| formula | case | theory | remark | result |
|---|---|---|---|---|
| hydroxylated α-Al2O3(0001), with 15.3 bridging OH per nm² | O atom (in a molecule with no bond to the surface; bonded to C and Si; one of 3 alike) of intact adsorbed (3-aminopropyl)triethoxysilane, coverage 0.73 per nm² | r2SCAN+rVV10 | - | bond length O-C 1.42 Å; bond length O-Si 1.64 Å; height above the adsorbate-free surface's top heavy atom 4.9 Å |
| anatase TiO₂(001) hydroxylated to 4.7 terminal OH groups/nm² | O atom (in C4H10AlO; bonded to C and Al; accepting an H bond from O) of the adsorbed product of the step O-H* + AlMe2(OiPr) → O-AlMe(OiPr)* + CH4, adsorbate coverage of 0.78 per nm² | r2SCAN+rVV10 | the real surface's full reconstruction is left out; the product may have lower forms | bond length O-C 1.45 Å; bond length O-Al 1.77 Å; hydrogen-bond length from H to its acceptor (accepted from O) 1.33 Å; height above the adsorbate-free surface's top heavy atom 1.3 Å |